{"formula": "dissociation of adsorbed CH3CH into adsorbed CH3 and CH on Si/Ti-terminated C54-TiSi2(131) (axis setting a < b < c)", "xc": "rev-vdW-DF2", "breaking C–C bond length in the transition state [Å]": 2.16, "abs(ν_imag) at the TS, rigid slab [cm⁻¹]": 369, "net atomic Bader charges summed over the adsorbate in the transition state [e]": -1.51, "zero-point vibrational energy correction to the forward reaction barrier [eV]": -0.09}
{"formula": "reaction cyclo[C(CH)CCCHCH]* → CHCCHCHCC* on Al-terminated D023-ZrAl3(110)", "xc": "rev-vdW-DF2", "breaking C–C bond length in the transition state [Å]": 2.22, "abs(ν_imag) at the TS, rigid slab [cm⁻¹]": 226, "net atomic Bader charges summed over the adsorbate in the transition state [e]": -3.76, "zero-point vibrational energy correction to the forward reaction barrier [eV]": -0.10}